Calculated properties

DFT-HSE06 gives NbWV4 [F-43m] (fixed MnWV4 cell) a DOS within ~0.2 eV of EF of 0.203 states/eV per atom. DFT-HSE06 gives LaPt2Zn3 [P6/mmm] a DOS within ~0.2 eV of EF of 0.413 states/eV per atom.